Simulation summary

r2SCAN+rVV10 run on FrLiMgPo2 in I-4m2 finished: Po 6p electron count per atom (filled states) = 5.2, DOS-weighted average of E − E_VBM over occupied Po 6p states = -1.21 eV
r2SCAN shifted to the HSE06 gap run on Pt3Se8V2 in Pbam finished: long-wavelength refractive index = 4.01, clamped-ion dielectric permittivity ε(∞) = 16.1, n(589 nm) = 4.18, optical birefringence (λ → ∞) = 0.041, optical birefringence at 589 nm = 0.840, threshold energy for direct absorption of 1 per micrometer = 0.91 eV